Calculated properties

r2SCAN+rVV10 predicts that a substrate-free Hf₀.₅Zr₀.₅O₂ film 4 cation layers thick, cut parallel to the (-111) plane of the monoclinic P21/c crystal (Hf/Zr/Hf/Zr plane sequence, bare faces) (remark: not checked against measurements) has an average bond length of 2-fold coordinated surface O of 1.98 Å, an average Bader charge on surface O atoms bonded to 2 cations of -1.21 e, an average bond length of 3-fold coordinated surface O of 2.14 Å, an average Bader charge on surface O atoms bonded to 3 cations of -1.33 e, an average bond length of 4-fold coordinated surface O of 2.19 Å and an average Bader charge on surface O atoms bonded to 4 cations of -1.36 e.